DFT results

r2SCAN+D3(BJ) predicts that NaPVO$_{4}$ in I$\bar{4}$ (with the lattice vectors of NaBVO$_{4}$) has a maximum spin magnetic moment on a single atom of 2.222 Bohr magnetons.
DFT (PBEsol) gives Mo$_{6}$Ta$_{4}$TiZr in C2/m a DOS within ~0.4 eV of E$_{F}$ of 0.996 states/eV per atom.